HSE gives La₂YLuO₄Te₂ (space group Amm2, orthorhombic) an average distance between Lu and its 4 nearest neighbours of 2.215 Å.